Simulation summary

CCrMnSc<sub>2</sub>Si<sub>2</sub> (Cm), Cm order with 100% unlike pairs
functional: v2-sregTM
remark: doubtful
electronic density of states near the Fermi level (within about 0.4 eV): 0.549 states/eV per atom
spin polarization near the Fermi level: -3.62 %
largest atomic spin magnetic moment: 1.583 μ_B